Simulation summary

When α-thorium dicarbide (space group C2/c) is calculated with DFT (r2SCAN), the formation energy is -0.39 eV/atom. As measured, ThC2 (C2/c) has a formation enthalpy of -117.2 kJ/mol (monoclinic, 298 K).
When antiperovskite CNi3Zn is calculated with DFT (PBEsol), the formation energy is -0.09 eV/atom.
When CuS3Y4 (space group Cmmm) is calculated with hybrid DFT (HSE06), the formation energy is -1.67 eV/atom.
We ran r2SCAN+rVV10 on Be2S3Zn (space group Fdd2) and found that its formation energy is -1.14 eV/atom.
When Al2GaN3 (space group Cm) is calculated with DFT (r2SCAN), the formation energy is -1.30 eV/atom.
We ran DFT (r2SCAN) on Hg5OS4 (space group I-4m2) and found that its formation energy is -0.20 eV/atom.
We ran r2SCAN+rVV10 on Hf3ZnN (space group Pm-3m) and found that its formation energy is -0.83 eV/atom.
When Ta4SnC2 (space group Cmcm) is calculated with DFT (r2SCAN), the formation energy is -0.33 eV/atom.